First-principles data

DFT-HSE06 predicts that Nb3Sc6LiNa2N12 [Fmm2] has a hole effective mass (harmonic mean over directions) of 1.344 mₑ and an energy of mixing ΔE_mix (reference states: LiSc2NbN4 and NaSc2NbN4, both in space group Fmm2) of 0.372 meV atom⁻¹.

DFT-r2SCAN gives In4Na4AsP3 [P1] a hole effective mass (harmonic mean over directions) of 0.542 mₑ, a Hill shear modulus of 16.53 GPa, a Young's modulus (Voigt–Reuss–Hill average) of 42.74 GPa, an energy of mixing ΔE_mix (reference states: NaInP and NaInAs, both in space group C2/m) of 1.059 meV atom⁻¹, a Poisson's ratio (Voigt–Reuss–Hill average) of 0.293 and a longitudinal wave speed cL in a polycrystal of 3.811 km/s.

optB86b-vdW gives Sn2Pb2SeTe3 [C2/m] (remark: doubtful: the gap is so narrow that the bands may be inverted) a hole effective mass (harmonic mean over directions) of 0.075 mₑ.

DFT-r2SCAN gives Cs2SiH6 [Fm-3m] a hole effective mass (harmonic mean over directions) of 2.118 mₑ.